First-principles data

Within HSE06, a Si dangling bond (backed by two O and one Si) with added H near the interface of SiO2 on Si(001) (model 2) (at a depth of 0.9 Å in amorphous SiO2 from interface 1) (remark: one site in one model; a nearby site is lower; a lower state of another sort isn't counted; a lower structure may be missing; this method missed its lab check) is found to have a binding energy (positive if bound) relative to a free H atom (charge 0 before and after) of 3.73 eV.
N-for-O substitution with extra H near the interface of a-SiO2 capping a-InGaZnO4 (model 2) (at a depth of 1.5 Å in amorphous InGaZnO4 from interface 1) was studied in HISS (remark: one site in one model; the passivant doesn't stay bonded at the defect; not checked against measurements), where its binding energy (positive if bound) relative to a free H atom (charge +1 before and after) equals 3.22 eV.
Within r2SCAN, O-deficient site (V_O) with added H close to the a-Al2O3/a-InGaZnO4 interface (at a depth of 1.6 Å in amorphous InGaZnO4 from interface 2) (remark: one site in one model; includes a wider rearrangement of the stack; a lower structure may be missing; the passivant doesn't stay bonded at the defect; an unsure charge correction; its depth differs with its charge; not checked against measurements) is found to have a binding energy (positive if bound) relative to a free H atom (Fermi level at the VBM of amorphous InGaZnO4) of 4.51 eV, a binding energy (positive if bound) relative to a free H atom (Fermi level at mid-gap of amorphous InGaZnO4) of 3.75 eV and a binding energy (positive if bound) relative to a free H atom (Fermi level at the CBM of amorphous InGaZnO4) of 3.00 eV.
Within HSE06, an O vacancy with added H near the interface of amorphous HfO2 on amorphous InGaZn4O7 (0.6 Å into the amorphous InGaZn4O7 from interface 1) (remark: one site in one model; a nearby site is lower; a lower state of another sort isn't counted; includes a wider rearrangement of the stack; a lower structure may be missing; the passivant doesn't stay bonded at the defect; its depth differs with its charge; not checked against measurements) is found to have a binding energy (positive if bound) relative to a free H atom (charge +2 before and after) of 1.45 eV, a binding energy (positive if bound) relative to a free H atom (Fermi level at the VBM of amorphous InGaZn4O7) of 6.38 eV, a binding energy (positive if bound) relative to a free H atom (Fermi level at mid-gap of amorphous InGaZn4O7) of 5.14 eV and a binding energy (positive if bound) relative to a free H atom (Fermi level at the CBM of amorphous InGaZn4O7) of 3.90 eV.
Within r2SCAN, C_Si + H near the 4H-SiC/SiO2 interface (polar faces) (in the 4H-SiC, 0.8 Å away from interface 1 with SiO2, Si face (0001)) (remark: one site in one model; includes a wider rearrangement of the stack; the passivant doesn't stay bonded at the defect; its depth differs with its charge; not checked against measurements) is found to have a binding energy (positive if bound) relative to a free H atom (charge +2 before and after) of 2.12 eV.
substitutional Sn at the In site with added H near the interface between amorphous Al2O3 and bixbyite In2O3(001) (located in bixbyite-type In2O3 at a distance of 0.9 Å from interface 1) was studied in r2SCAN (remark: one site in one model; the passivant doesn't stay bonded at the defect; its depth differs with its charge; not checked against measurements), where its binding energy (positive if bound) relative to a free H atom (charge +1 before and after) equals -0.18 eV.